DFT results

| Formula | Case | Theory | Remark | Result |
|---|---|---|---|---|
| splitting of CHOH* into co-products CH* and OH* on the (0001) face of ruthenium | - | rev-vdW-DF2 | this method missed its lab check | activation barrier relative to the adsorbed reactant 0.36 eV |
| amorphous InGaZnO4 of low density (5.53 g/cm³) | O atom (bonded to 1 Ga and 2 Zn; to 1 In, 1 Ga and 2 Zn without the defect; 2.61 Å from the defect) at an O vacancy holding one H (charge -1; as H on metal; the missing O was bonded to 1 Ga and 2 Zn; nearest metals Ga at 1.8 Å, Zn at 2.1 Å, Zn at 2.6 Å, In at 2.9 Å and Ga at 3.1 Å) | r²SCAN | not checked against measurements; a learned potential made the glass; the structure isn't a minimum in HSE06; it may ionize in a larger cell; metals trap two of the electrons, and in HSE06 such forms are almost never as stable as charge +1; includes a lasting rearrangement of the glass; without the cell's charged background, about 0.2 eV higher per unit of positive charge; with the core hole its sign may differ | O 1s BE shift (initial state only) vs. mean O BE of the defect-free film 0.12 eV; O 1s binding energy shift without final-state effects, relative to the same atom in the absence of the defect 0.14 eV |